First-principles data

(100) BaScSi surface (space group No. 129), 7.2 Å slab | WC | density of electronic states g(E) within roughly 0.2 eV on either side of the Fermi level 1.277 states/eV per atom